Simulation summary

Within WC, CaRh₃InGe [P-6m2] is found to have a calculated E_g of 0.00 eV.

Mg₄Zn₃O₇ [I4/mmm] was studied in PBEsol, where its n_e − n_o equals -0.056.